Computed values

| Formula | Symmetry | Method | Result |
|---|---|---|---|
| tetragonal CaGdPt2 | P4/mmm | DFT (r2SCAN) | density of states at the Fermi energy including spin-orbit interaction 0.40 per eV per atom |
| Nb2Pd3Pt4 | C2/m | DFT (r2SCAN) | density of states at the Fermi energy including spin-orbit interaction 0.56 per eV per atom |
| tetragonal FeNi2Pt9 | P4/mmm | DFT (r2SCAN) | density of states at the Fermi energy including spin-orbit interaction 1.16 per eV per atom; E_coh (SOC) 5.15 eV atom⁻¹ |
| monoclinic Ta2Nb3C4 | C2/m | DFT (r2SCAN) | density of states at the Fermi energy including spin-orbit interaction 0.27 per eV per atom; E_coh (SOC) 7.84 eV atom⁻¹ |
| Sr2Pd4AuBi3 | P-4m2 | r2SCAN+rVV10 | density of states at the Fermi energy including spin-orbit interaction 0.44 per eV per atom |
| orthorhombic YFeIr | Imma | DFT (r2SCAN) | density of states at the Fermi energy including spin-orbit interaction 0.61 per eV per atom; E_coh (SOC) 5.61 eV atom⁻¹ |
| tetragonal ordered W0.5Mo0.5Al | P4mm | DFT (r2SCAN) | density of states at the Fermi energy including spin-orbit interaction 0.42 per eV per atom |
| hexagonal Zr3Ti2Ir3 | P6_3/mcm | DFT (r2SCAN) | density of states at the Fermi energy including spin-orbit interaction 0.83 per eV per atom; E_coh (SOC) 6.53 eV atom⁻¹ |
| BaRuSn4 | I4/mcm | DFT (r2SCAN) | density of states at the Fermi energy including spin-orbit interaction 0.22 per eV per atom |
| orthorhombic Cr3Rh3Ir2 | Immm | DFT (r2SCAN) | density of states at the Fermi energy including spin-orbit interaction 0.79 per eV per atom; E_coh (SOC) 5.04 eV atom⁻¹ |
| HfTi2Ni2Pd2As4 | Pm | DFT (r2SCAN) | density of states at the Fermi energy including spin-orbit interaction 0.18 per eV per atom |
| tetragonal ordered Ta0.8Nb0.2Ir | P4/mmm | DFT (r2SCAN) | density of states at the Fermi energy including spin-orbit interaction 0.72 per eV per atom; E_coh (SOC) 7.48 eV atom⁻¹ |